First-principles data

formula; symmetry; system; functional; remark; result
ordered SiTe1.5S0.5; No. 1; -; r²SCAN+D3(BJ); -; "ρ_calc 3.948 g/cc; average nearest-neighbour interatomic distance 2.334 angstrom; mean interatomic distance between sulfur and its 2 nearest neighbouring atoms 2.152 angstrom; mean interatomic distance between tellurium and its 2 nearest neighbouring atoms 2.516 angstrom"
In5PAs4; I4/mmm; (100) surface, 6.0 Å film; r²SCAN+SOC; -; theoretical band gap Eg 0.0 eV
HoB12 (holmium boride); No. 225; (0 0 1) surface, t_film = 7.4 Å; PBEsol+U; -; net spin moment 0.3 Bohr magnetons per atom
ordered CdS0.25Se0.75; No. 6; neutral Se-on-Cd antisite (site 5 of 8), 32-atom simulation cell, with respect to the elemental phases; DFT-PBEsol; -; E_form 2.9 eV
Yb3Co intermetallic; No. 62; (1 0 0) surface, t_film = 14.3 Å; TM; -; density of states within about 0.2 eV of the Fermi energy 0.694 states/eV per atom
Al2As6BGa3; No. 156; -; DFT-HSE06; -; "theoretical largest spacing between adjacent energy levels near the Fermi level 0.794 eV; theoretical energy of the lowest unoccupied state relative to the highest occupied state 0.794 eV"
hcp Fe; -; substitutional Zr atom, on 1 of 36 sublattice sites; DFT-PBEsol; doubtful: the cells may be in different spin or electronic states, so their differences needn't come from the stated change; M_tot per cell 1.466 μB
TiVMo2N4 (titanium vanadium molybdenum nitride); No. 156; -; MACE-MPA-0 (machine-learned potential); without LO-TO splitting; top zone-centre optical mode 588 cm⁻¹